formula	space group	system	theory	lowest zone-centre optic mode frequency (negative when imaginary) [cm⁻¹]
InHg$_{2}$AgSe$_{4}$	I$\bar{4}$2m	-	rev-vdW-DF2	12.11
Fe$_{3}$MoSi$_{2}$	P4/mmm	-0.8% strain applied along the [001] axis	HISS	145.9